intermetallic HfMoCo4 [F-43m]; AM05; V/N: 12 A^3/atom
yttrium manganese oxide (Y2Mn2O7) [Fd-3m], spins ferromagnetic; LDA+U; maximum local spin moment: 2.995 μ_B
K2FCl [P4/mmm]; DFT-PBEsol (remark: without LO-TO splitting); maximum zone-center phonon frequency (no LO-TO splitting): 220 cm^-1
zinc-blende AlN, at 3 GPa; DFT-r2SCAN; enthalpy relative to the wurtzite phase: 24.52 meV atom⁻¹
Ge2Ti2Te5 [P-3m1]; r2SCAN+rVV10; D(E) averaged from about 0.2 eV below to about 0.2 eV above E_F: 0.697 states/eV per atom
Zr3Si3P8 [P-6], at 15 GPa; DFT-PBEsol; ΔV/V: -14.63 %
Sn2Ge3Pb3 [Pm]; SevenNet-0 (machine-learned potential); V/N: 35 A^3/atom
molybdenum titanium sulfide (MoTiS4) [P-4m2]; DFT-PBEsol; V/N: 17 A^3/atom
TiReS2Te2 [P-6m2], at 1 GPa; rev-vdW-DF2; D(E) averaged from about 0.2 eV below to about 0.2 eV above E_F: 0.919 states/eV per atom
intermetallic CoNi6Cu [P4/mmm], +1.6% uniaxial strain along [001], other dimensions held; MACE-MPA-0 (machine-learned potential); total energy per atom referenced to zero strain: 2.339 meV atom⁻¹; axial stress under uniaxial loading (tensile positive): 4.181 GPa
hcp Hf [P63/mmc], +1.5% biaxial strain in the (10-10) plane, other dimensions held; DFT-PBE (remark: without LO-TO splitting); maximum zone-center phonon frequency (no LO-TO splitting): 92 cm^-1
calcium cobalt rhenium oxide (Ca2CoReO6) [I4/m]; DFT-PBE; net spin moment: 0.2 μB per atom